First-principles data

1. amorphous Ta$_2$O$_5$ with 4.7 OH per 100 Å² of surface, reaction Ru(tmm)(CO)3 → Ru(tmm)(CO)2* + CO (Ru(tmm)(CO)3 = tricarbonyl(trimethylenemethane)ruthenium) at a full inhibitor layer of aniline (bound by aniline + OH* → C6H6N* + H2O; 3.9 per nm²), less one molecule per cell,, A = 1.27 nm², P = 10 Pa: transition-state theory on optB88-vdW//r2SCAN+rVV10 (remark: not checked against measurements; one patch of a glass that a learned potential made; the slab has a lower form; with estimated vibrations) base-10 logarithm of the unimolecular rate constant from the adsorbed state in s⁻¹ at 250 °C -4.8
2. reaction Ir(acac)(CO)2* → Ir(CH3C(O)CHC(CH2)O)(CO)2* + H* on Si-terminated IrSi(011) (axes b < a < c), acac: acetylacetonate: harmonic transition-state theory on rev-vdW-DF2 (remark: this method missed its lab check on barriers) log10(k$_f$/s⁻¹) at 200 °C 8.5, log10(k$_f$/s⁻¹) at 300 °C 9.1, log10(k$_f$/s⁻¹) at 400 °C 9.5, reactive sticking coefficient at 300 °C (log10) 0.0